Calculated properties

Within HSE06 on r²SCAN geometries, an O atom (bonded to 2 Ga and 1 Zn; 2.48 Å from the defect) at an O vacancy (charge 0; the missing O was bonded to 1 In, 1 Ga and 2 Zn; nearest metals In at 1.5 Å, Ga at 1.8 Å, Zn at 2.2 Å, Zn at 2.7 Å and Ga at 3.5 Å) in a-InGaZnO4 (cooling rate 3 K/ps) (remark: such values missed their lab check; a learned potential made the glass; includes a lasting rearrangement of the glass) is found to have a nuclear quadrupole coupling constant C_Q of ¹⁷O of -4.04 MHz.